Computed values

| formula | space group | system | theory | remark | result |
|---|---|---|---|---|---|
| strained Si0.5Ge0.5(001)-(2×1):H, lattice-matched in plane to Si (strain −2.0%) | - | reaction Si2H6(g) + H* → SiH3* + SiH4(g) (exchange with a surface group; the molecule's Si atom gives one of its own H atoms to the leaving group, and takes the surface's) at a surface Si atom, lateral cell area of 2.36 nm² | RPBE//r2SCAN+rVV10 | not checked against measurements; one random arrangement of the alloy | activation barrier (from the adsorbed state) 1.53 eV; transition-state energy (relative to the separated reactants) 1.92 eV; reverse barrier (from the adsorbed products) 1.84 eV; overall barrier (largest rise from any state to a later one, desorption included) 1.92 eV |
| conversion of adsorbed WOCl4 and adsorbed SiH3 into adsorbed WOCl3 and adsorbed SiH3Cl on Si-terminated tetragonal WSi2(112) | - | - | harmonic transition-state theory on rev-vdW-DF2 | this method missed its lab check on barriers; the surface itself rearranges; further bonds break past the saddle | log10 of the backward rate constant in s⁻¹ (300 °C, per site at unit coverages) 2.7 |
| second intermediate in the aqueous cleavage of the Si-O bond of SiH(OSiH3)2-OSiH3 (a cluster model of hydrogen silsesquioxane) by water | - | 3 further explicit waters, in pure water, associative path; at this point: adduct | B3LYP-D4/C-PCM | - | Si-O distance (bond to the leaving group) 1.818 Å |
| β-Ga2O3 | - | substitutional Li on the Ga site complexed with an interstitial H atom, charge-state-specific ground-state geometry | r2SCAN | the supercell may bias an open shell's anisotropy; not checked against measurements | lowest principal value of the elastic dipole (positive if it expands the crystal) (charge +1, Fermi level at the valence band top) -4.1 eV; middle principal value of the elastic dipole (positive if it expands the crystal) (charge +1, Fermi level at the valence band top) 3.9 eV; highest principal value of the elastic dipole (positive if it expands the crystal) (charge +1, Fermi level at the valence band top) 9.6 eV |
| non-crystalline Al2O3 with 7.2 surface OH groups per square nanometer | - | reaction O-H* + MoO2Cl2 → O-MoO2Cl* + HCl at a full inhibitor layer of 1,2-ethanedithiol (bound by ethanedithiol + OH* → C2H5S2* + H2O; 2.7 per nm²), less one molecule per cell,, supercell area 1.11 nm², p_gas = 10 Pa | transition-state theory on r2SCAN+rVV10 | not checked against measurements; one patch of a glass that a learned potential made; the slab has a lower form; with estimated vibrations | log10 of the net rate per site in s⁻¹, ignoring competing reactions (250 °C) 2.3; log10 of the net rate per site in s⁻¹, ignoring competing reactions (400 °C) 1.5; log10 of the net rate per site in s⁻¹, ignoring competing reactions (550 °C) 1.0 |
| a free-standing (010) film of 8 cation layers cut from polar orthorhombic (Pca21) ZrO2 | - | polar axis c, bare | one-shot HSE06 on r2SCAN+rVV10 orbitals and geometries | not checked against measurements | surface energy (mean of both faces) 1.7 J/m2; energy relative to the bulk monoclinic (P21/c) phase 428.3 meV per cation; energy of the crystal that it was cut from relative to the bulk monoclinic (P21/c) phase 62.4 meV per cation |
| HNMe2 adsorbed on amorphous SiO2 with 2.1 OSiMe3 and 2.1 OH per nm² | - | coverage 0.69 per nm², intact | rev-vdW-DF2//r2SCAN+rVV10 | not checked against measurements; distant slab atoms move, so it may depend on the cell's size; one small patch, and a learned potential made the glass; the surface is metastable, as it has a lower form | adsorption energy (negative if bound) -0.83 eV |
| amorphous oxide with a metal composition of In:Ga:Zn = 4:2:3 | - | O atom (bonded to 2 In and 2 Zn; 3.03 Å from the defect) at interstitial H (charge +1; as a hydroxyl; nearest metals Ga at 2.4 Å, In at 2.7 Å, Ga at 2.8 Å, In at 2.8 Å and In at 2.8 Å) | LAK on r2SCAN geometries | such values missed their lab check; a learned potential made the glass | quadrupole coupling C_Q of ¹⁷O -2.56 MHz |
| HfO2 + 12.5 at.% La + 6.25 at.% W (cation basis), orthorhombic Pbca, antipolar | - | zero stress, one Hf26La4W2O64 special quasirandom structure (SQS) | LDA | not checked against measurements | shortest edge of the pseudocubic cell 5.029 Å; middle edge of the pseudocubic cell 5.075 Å; longest edge of the pseudocubic cell 5.235 Å |
| hexagonal BaGaGe | P63/mmc, No. 194 | at the r2SCAN equilibrium geometry | HSE06 | - | ballistic conductance per area (across the (0001) plane) 0.275 ×10¹⁵ S/m²; ballistic conductance per area (across the (10-10) plane) 0.302 ×10¹⁵ S/m²; ballistic conductance per area (across the (11-20) plane) 0.301 ×10¹⁵ S/m²; ballistic conductance per area (across the (10-11) plane) 0.301 ×10¹⁵ S/m² |
| wurtzite AlN with Zn on 8.33% of the cation sites and Zr on 8.33% of the cation sites | - | (0001) film at -2% biaxial strain, one quasi-random Al40Zn4Zr4N48 cell, single domain | PBEsol | not checked against measurements | elastic constant C11 361 GPa; elastic constant C12 163 GPa; elastic constant C13 120 GPa; elastic constant C33 347 GPa; elastic constant C44 85 GPa |
| Ta at the (11-24)[1-100] symmetric tilt grain boundary in hcp Ru | - | substituting for Ru, 1.55 solute atoms per nm² | PBEsol + Landauer transport | the same calculation in r2SCAN missed its lab check on pure metals' clean boundaries; may not be converged | specific resistance added to the clean boundary's -0.008 fΩ m²; specific resistance 0.734 fΩ m²; mean electron reflection probability 56.3 %; Landauer conductance per area 0.7671 ×10¹⁵ S/m² |
| dissociation of adsorbed CH3CCH into adsorbed CH2CCH and H on Mo(321) | - | - | optB88-vdW//rev-vdW-DF2 | the same calculation in rev-vdW-DF2 missed its lab check | activation barrier from the adsorbed reactant 0.58 eV; energy of the transition state relative to the gas-phase reactant -3.01 eV |
| gas-phase dissociative ionization e⁻ + PtMe3(OH) → PtMe2(OH) + CH3⁺ + 2 e⁻ | - | - | B2GP-PLYP-D3(BJ)//ωB97X-D3(BJ) | not checked against measurements | thermochemical threshold energy at 0 K 11.97 eV |
| hydrogen transfer from adsorbed Ta(NH2)Cl4 to the N-terminated ε-TaN(10-11) surface to form adsorbed Ta(NH)Cl4 | - | - | RPBE//rev-vdW-DF2 | this method puts whole depositions too far uphill; a bond is so stretched that an adsorbate may be little more than its pieces | reaction energy (each species adsorbed separately) -1.15 eV |
| Si(111), with one H on each top Si atom, then modified (H replaced by F: 0.9 per nm²) | - | recoil ejection of F from the surface, kick along the outward normal to the F atom, which has 1 F-Si bond to the surface and is outermost, 1.15 nm² cell at 0 K | r2SCAN | - | length of its F-Si bond to the surface (before the kick) 1.63 Å; Bader charge of the kicked F (before the kick) -0.86 e |
| amorphous oxide with a metal composition of In:Ga:Zn = 4:1:1 | - | O atom (bonded to 1 In, 2 Ga and 1 Zn; 2.73 Å from the defect) at an O vacancy (charge +2; the missing O was bonded to 2 In and 2 Zn; nearest metals In at 2.0 Å, Zn at 2.4 Å, In at 2.7 Å, Zn at 2.8 Å and In at 3.4 Å) | LAK on r2SCAN geometries | such values missed their lab check; a learned potential made the glass; includes a lasting rearrangement of the glass | quadrupole coupling C_Q of ¹⁷O 1.93 MHz |
| amorphous oxide with a metal composition of In:Ga:Zn = 3:1:1 | - | O atom (bonded to 2 In and 2 Zn; to 1 In, 1 Ga and 1 Zn without the defect; 2.91 Å from the defect) at interstitial H (charge -1; as a hydroxyl; nearest metals Zn at 2.3 Å, Zn at 2.4 Å, Ga at 2.5 Å, Ga at 2.6 Å and In at 2.6 Å) | LAK on r2SCAN geometries | such values missed their lab check; a learned potential made the glass; it may ionize in a larger cell; metals trap two of the electrons, and in HSE06 such forms are almost never as stable as charge +1 | quadrupole coupling C_Q of ¹⁷O -3.17 MHz |
| the aqueous equilibrium [NbO(O2)(OH)2(H2O)2]⁻ + H2O2 ⇌ [NbO(O2)2(H2O)2]⁻ + 2 H2O | - | ligand, in any protonation state: peroxide | PBE0-D3(BJ)/SMD//B3LYP-D4 with 12 explicit outer waters | not checked against measurements, and ωB97M-V/SMD's mean absolute error on binding constants is 1.8 log units | log10 of the equilibrium constant at 25 °C 7.2 |
| TiO2 (anatase, 8 f.u. cell, 1 Sn in place of Ti) | - | at zero stress | HSE06 on r2SCAN+rVV10 geometries | the same calculation in r2SCAN+rVV10 missed its lab check; these methods wrongly put other TiO2 phases below rutile | energy relative to the rutile phase -59.7 meV per formula unit |
| decomposition HCO* → CO* + H* over MnP-structured RhSi (011), Si termination, axes b < a < c | - | - | optB88-vdW//rev-vdW-DF2 | the same calculation in rev-vdW-DF2 missed its lab check | activation barrier from the adsorbed reactant 0.79 eV |
| free-standing (101) slab of polar orthorhombic (Pca21) Hf0.5Zr0.5O2 with 12 cation layers | - | polar axis: c, ordering: alternate Hf/Zr planes, supercell: 1×2, O²⁻ transferred from negative to positive face: 1 per 74 Å² | r2SCAN+rVV10 | not checked against measurements | polar displacement in the film's middle as a share of the bulk's (along the bulk's direction) 106 %; polar displacement of the cations relative to the anions in the film's middle (in-plane magnitude) 0.217 Å; polar displacement of the cations relative to the anions in the film's middle (toward the positive face) 0.218 Å |
| C in place of one Si atom 0.6 Å below the Co/Si-terminated CoSi(100) surface | - | C relaxes off the site | BEEF-vdW on rescaled rev-vdW-DF2 geometries | the same calculation in rev-vdW-DF2 missed its lab check on pure metals; the clean slab may be magnetic | substitution energy (C taken from gaseous CH4 minus 2 H2, Si returned to solid Si) 4.12 eV |
| BH2N(C(CH3)(NCH3))(CH3) adsorbate on the Ir(111) slab | - | - | rev-vdW-DF2 | a bond is so stretched that an adsorbate may be little more than its pieces; some starts fell apart, so it may be short-lived | longest N-C bond length within the adsorbate 1.52 Å; C-C bond length within the adsorbate 1.52 Å |